{"compound": "α-cristobalite SiO2(101) surface with 4.9 single silanol groups per nm²", "system": "band of the rock of CH3 bonded to N (the 3rd highest in wavenumber of 3 such; 4 modes per cell) at the reacting site before the step O-Hf(C5H5)(NMe2)2* → O-HfH(C5H5)(NMe2)* + MeN=CH2 (earlier: HfCp(NMe2)3 binds at O-H and loses NMe2 as HNMe2), simulation cell of 1.6 nm²", "method": "r²SCAN+rVV10", "proportion of the band due to the named motion [%]": 70}
{"compound": "otherwise H-covered Si(110)", "system": "band of the wag of H bonded to two Si (one mode per cell) at the reacting site after the step Si2H5* → SiH* + SiH4(g) (at two bonded surface atoms (Si-Si2H5 and Si-H)), 1.3 nm² cell", "method": "r²SCAN+rVV10", "remark": "the product may have lower forms", "proportion of the band due to the named motion [%]": 64}